Q: What does DFT (r2SCAN) give for an Ar atom occupying a Co lattice site (Ar_Co) in CoSi2 (cobalt disilicide) (Fm-3m) (remark: not checked against measurements)?
A: The formation energy relative to the most stable Ar site in the extreme Co-rich limit, where a native defect has zero formation energy is 0.00 eV, the formation energy relative to the most stable Ar site in the extreme Si-rich limit, where a native defect has zero formation energy is 0.00 eV and the formation energy relative to the most stable Ar site, at the midpoint of the chemical potential range is 0.00 eV.

Task: estimate the DFT (r2SCAN) result for an Ar atom occupying a Ni lattice site (Ar_Ni) in NiAl (nickel monoaluminide) (Pm-3m) (remark: not checked against measurements).
Answer: formation energy relative to the most stable Ar site in the extreme Ni-rich limit, where a native defect has zero formation energy 1.25 eV, formation energy relative to the most stable Ar site in the extreme Al-rich limit, where a native defect has zero formation energy 0.00 eV and formation energy relative to the most stable Ar site, at the midpoint of the chemical potential range 0.23 eV